TaNb6Pd (space group I4/mmm) was studied in TM, where its volume equals 17.4 Å3/atom. CrMoIr₈ (space group P4/m) was studied in WC, where its average DOS within approximately ±0.2 eV of the Fermi level equals 0.917 states/eV per atom, its electron spin polarization in an energy window around EF equals 8.16 % and its largest single-site spin moment (m_max) equals 1.483 μ_B.